Calculated properties

monoclinic Be₃Cu (C2/m, monoclinic), neutral V_Be (site 1 of 3), calculated in a cell of 24 atoms by LDA -> average outward breathing displacement of the defect's nearest neighbours -0.029 Å, largest displacement of a host atom 0.199 Å
InGaTe2 (Pm), neutral Ga vacancy (site 3 of 3), 24-atom cell by PBEsol -> average outward breathing displacement of the defect's nearest neighbours -0.016 Å, largest displacement of a host atom 0.167 Å
ferroelectric LiTaO3 (R3c), neutral Ta-on-Li antisite, 40-atom cell by PBEsol -> average outward breathing displacement of the defect's nearest neighbours 0.006 Å, largest displacement of a host atom 0.177 Å
Ta2AgCu3 (P3m1), neutral Ag-on-Ta antisite (next to 6 Cu and 6 Ta), 24-atom cell by r2SCAN -> average outward breathing displacement of the defect's nearest neighbours -0.002 Å, largest displacement of a host atom 0.078 Å
tetragonal CaCo₂P₂ (I4/mmm, tetragonal), neutral V_Ca, calculated in a cell of 25 atoms by r2SCAN -> average outward breathing displacement of the defect's nearest neighbours -0.004 Å, largest displacement of a host atom 0.027 Å
cubic AlAs (Pa-3, cubic), neutral As_Al, calculated in a cell of 32 atoms by PBEsol -> average outward breathing displacement of the defect's nearest neighbours 0.027 Å, largest displacement of a host atom 0.310 Å
tetragonal Pt₂Si (I4/mmm, tetragonal), neutral Pt_Si, calculated in a cell of 24 atoms by PBEsol -> average outward breathing displacement of the defect's nearest neighbours 0.114 Å, largest displacement of a host atom 0.132 Å
hexagonal CdH₂O₂, neutral V_H, calculated in a cell of 30 atoms by r2SCAN+rVV10 -> average outward breathing displacement of the defect's nearest neighbours -0.003 Å, largest displacement of a host atom 0.367 Å
triclinic ordered WSe₁.₂₅Te₀.₇₅ (P1, triclinic), neutral V_Se (site 3 of 5), calculated in a cell of 24 atoms by rVV10 -> average outward breathing displacement of the defect's nearest neighbours -0.111 Å, largest displacement of a host atom 0.191 Å
Ti2CuAl (P4/mmm), neutral Cu vacancy, 32-atom cell by PBEsol -> average outward breathing displacement of the defect's nearest neighbours -0.021 Å, largest displacement of a host atom 0.068 Å
monoclinic Cu₂GeSe₃ (Cc, monoclinic), neutral V_Se (site 3 of 3), calculated in a cell of 36 atoms by r2SCAN -> average outward breathing displacement of the defect's nearest neighbours 0.296 Å, largest displacement of a host atom 0.543 Å
tetragonal O₄RuW (P-42₁m, tetragonal), neutral V_O (next to 2 Ru and 1 W), calculated in a cell of 24 atoms by PBEsol -> average outward breathing displacement of the defect's nearest neighbours -0.285 Å, largest displacement of a host atom 0.500 Å
GeTiO4 (F-43m), neutral Ti-on-Ge antisite, 24-atom cell by PBEsol -> average outward breathing displacement of the defect's nearest neighbours 0.060 Å, largest displacement of a host atom 0.277 Å
AlCu2InO4 (P-3m1), neutral In vacancy, 32-atom cell by PBE -> average outward breathing displacement of the defect's nearest neighbours 0.101 Å, largest displacement of a host atom 0.201 Å
cubic AgAuIn (F-43m, cubic), neutral Ag_Au, calculated in a cell of 24 atoms by PBEsol -> average outward breathing displacement of the defect's nearest neighbours -0.007 Å, largest displacement of a host atom 0.024 Å
cubic BiF₆Na (Fm-3m, cubic), neutral V_Na, calculated in a cell of 32 atoms by r2SCAN -> average outward breathing displacement of the defect's nearest neighbours 0.007 Å, largest displacement of a host atom 0.009 Å
trigonal AlSb (P3m1, trigonal), neutral V_Al, 36-atom supercell at -0.75% (0001) epitaxial strain by PBEsol -> average outward breathing displacement of the defect's nearest neighbours -0.320 Å, largest displacement of a host atom 0.404 Å
trigonal ordered Mg₀.₂₅Zn₀.₇₅O (P3m1, trigonal), neutral V_O (site 1 of 4), calculated in a cell of 32 atoms by PBEsol -> average outward breathing displacement of the defect's nearest neighbours -0.099 Å, largest displacement of a host atom 0.153 Å
WZrS3Se (P3m1), neutral S-on-Se antisite, 24-atom cell by r2SCAN+D3(BJ) -> average outward breathing displacement of the defect's nearest neighbours -0.030 Å, largest displacement of a host atom 0.124 Å